Computed values

r²SCAN gives an O atom (bonded to 2 Ga and 1 Zn; 3.72 Å from the defect) at an O vacancy (charge +2; the missing O was bonded to 1 Ga and 2 Zn; nearest metals Zn at 2.2 Å, Zn at 2.4 Å, Ga at 2.5 Å, Ga at 2.7 Å and Ga at 2.7 Å) in amorphous InGaZnO4 (cooled at 270 K/ps) (remark: such values missed their lab check; a learned potential made the glass; includes a lasting rearrangement of the glass) a ¹⁷O quadrupole coupling constant (C_Q) of 4.50 MHz and an electric field gradient asymmetry parameter of 0.52.